First-principles data

r²SCAN run on Hf₄AsPTe₄ (C2/m) finished: density of electronic states g(E) within roughly 0.4 eV on either side of the Fermi level = 0.308 states/eV per atom
GGA-PBEsol run on Ti₂AgAl₈ (P4/mmm) finished: density of electronic states g(E) within roughly 0.4 eV on either side of the Fermi level = 0.423 states/eV per atom, G_Hill = 54.34 GPa, VRH Young's modulus = 138.2 GPa, elastic stiffness c11 = 175.7 GPa, elastic stiffness c12 = 59.78 GPa, elastic stiffness c13 = 79.43 GPa
vdW-DF run on Ni2MoWGe4Si4 (C222), on the lattice of Ti2MoWGe4Si4 finished: density of electronic states g(E) within roughly 0.4 eV on either side of the Fermi level = 0.671 states/eV per atom
MS-PBEl run on Mg₃Ta₂NbPt₆ (Cmmm) finished: density of electronic states g(E) within roughly 0.4 eV on either side of the Fermi level = 0.398 states/eV per atom, mixing enthalpy with respect to P4/mmm MgTaPt₂ and P4/mmm MgNbPt₂ = -1.867 meV per atom
vdW-DF3-opt1 run on CaCd₃O₄ (Pm-3m) finished: density of electronic states g(E) within roughly 0.4 eV on either side of the Fermi level = 0.177 states/eV per atom, mixing enthalpy with respect to Fm-3m CaO and Fm-3m CdO = -15.5 meV per atom
r²SCAN run on Fe₆InPb₅ (Imm2) finished: density of electronic states g(E) within roughly 0.4 eV on either side of the Fermi level = 0.540 states/eV per atom, spin polarization P close to the Fermi level = -24.82 %, highest Γ-point phonon frequency of the simulation cell = 232.2 cm-1, maximum local spin moment = 2.843 μ_B, mixing enthalpy with respect to P6/mmm FeIn and P6/mmm FePb = -8.945 meV per atom
rVV10 run on ZrTe₂S (P2₁/m) (remark: doubtful: this method may have relaxed the cell to another structure than the given one) finished: density of electronic states g(E) within roughly 0.4 eV on either side of the Fermi level = 0.251 states/eV per atom
optB88-vdW run on Cr₃WSb₈ (P422) finished: density of electronic states g(E) within roughly 0.4 eV on either side of the Fermi level = 0.614 states/eV per atom, spin polarization P close to the Fermi level = 16.05 %, maximum local spin moment = 3.429 μ_B
r²SCAN run on NbRh₂Hg (Fmmm) finished: density of electronic states g(E) within roughly 0.4 eV on either side of the Fermi level = 0.416 states/eV per atom, highest Γ-point phonon frequency of the simulation cell = 212.8 cm-1
LDA run on NbTe₂ (P6₃/mmc) finished: density of electronic states g(E) within roughly 0.4 eV on either side of the Fermi level = 0.668 states/eV per atom
rev-vdW-DF2 run on La2W4SiGe3C2 (I4mm), +1.6% uniaxial strain along [110] finished: density of electronic states g(E) within roughly 0.4 eV on either side of the Fermi level = 0.452 states/eV per atom
HISS+SOC run on MgLaAgGe2 (F222) finished: density of electronic states g(E) within roughly 0.4 eV on either side of the Fermi level = 0.349 states/eV per atom
r²SCAN run on VNi2Ga3 (P4/mmm) finished: density of electronic states g(E) within roughly 0.4 eV on either side of the Fermi level = 0.481 states/eV per atom, highest Γ-point phonon frequency of the simulation cell = 315.4 cm-1
rev-vdW-DF2 run on Fe9ZnCd2 (Cmmm) (remark: doubtful) finished: density of electronic states g(E) within roughly 0.4 eV on either side of the Fermi level = 1.144 states/eV per atom, spin polarization P close to the Fermi level = 0.85 %, maximum local spin moment = 1.850 μ_B
GGA-PBEsol run on Co₅NiAl₂ (I4/mmm) finished: density of electronic states g(E) within roughly 0.4 eV on either side of the Fermi level = 1.336 states/eV per atom, spin polarization P close to the Fermi level = -63.23 %, G_Hill = 60.96 GPa, VRH Young's modulus = 166.4 GPa, highest Γ-point phonon frequency of the simulation cell = 376.4 cm-1, maximum local spin moment = 1.327 μ_B
GGA-PBEsol run on CdPbSe₂ (P4/mmm) finished: density of electronic states g(E) within roughly 0.4 eV on either side of the Fermi level = 0.190 states/eV per atom, highest Γ-point phonon frequency of the simulation cell = 130.7 cm-1, mixing enthalpy with respect to Fm-3m PbSe and Fm-3m CdSe = 50.40 meV per atom
r²SCAN run on Mg₂La₃ScZr₂O₂ (Fmmm) finished: density of electronic states g(E) within roughly 0.4 eV on either side of the Fermi level = 0.801 states/eV per atom, highest Γ-point phonon frequency of the simulation cell = 410.3 cm-1
optPBE-vdW run on Zr2HfNbSe8 (C2/m), +1% biaxial strain in the (100) plane finished: density of electronic states g(E) within roughly 0.4 eV on either side of the Fermi level = 0.372 states/eV per atom, strain energy per atom = 1.055 meV per atom, direction-averaged in-plane stress σ_ip (positive for tension) = 0.703 GPa
MS1 run on Zr2CrPt (Cmmm) finished: density of electronic states g(E) within roughly 0.4 eV on either side of the Fermi level = 0.728 states/eV per atom, spin polarization P close to the Fermi level = -44.37 %, maximum local spin moment = 1.062 μ_B
HSE06 run on CdGa2 (I41/amd) finished: density of electronic states g(E) within roughly 0.4 eV on either side of the Fermi level = 0.355 states/eV per atom
GGA-PBEsol run on La₃Zn₃Si₂Ge (R32) finished: density of electronic states g(E) within roughly 0.4 eV on either side of the Fermi level = 0.664 states/eV per atom, G_Hill = 60.58 GPa, VRH Young's modulus = 145.2 GPa, highest Γ-point phonon frequency of the simulation cell = 332.1 cm-1, mixing enthalpy with respect to P-6m2 LaZnSi and P-6m2 LaZnGe = -0.567 meV per atom, ν_H = 0.199
r2SCAN+SOC run on W₆AlGa₂C₃ (Cm) finished: density of electronic states g(E) within roughly 0.4 eV on either side of the Fermi level = 0.565 states/eV per atom, mixing enthalpy with respect to R3m W₂GaC and R3m W₂AlC = 2.637 meV per atom
r²SCAN run on Ca₃YLu₂Co₆ (Cmmm) finished: density of electronic states g(E) within roughly 0.4 eV on either side of the Fermi level = 0.820 states/eV per atom
r²SCAN run on GaAl₃As₄ (P2/m) finished: density of electronic states g(E) within roughly 0.4 eV on either side of the Fermi level = 0.264 states/eV per atom